According to HSE12s, the (11-20) facet of Sr-Mg-Ni-Ga compound SrMgNiGa (R3m, no. 160) (4.2 Å film) (remark: doubtful: it includes the strain energy of another functional's geometry) has a surface energy σ of 0.8 J/m2.

At the DFT (PBEsol) level, the (11-20) facet of TlAsTe2 (R3m, no. 160) (10.4 Å film) shows a surface energy σ of 0.3 J/m2.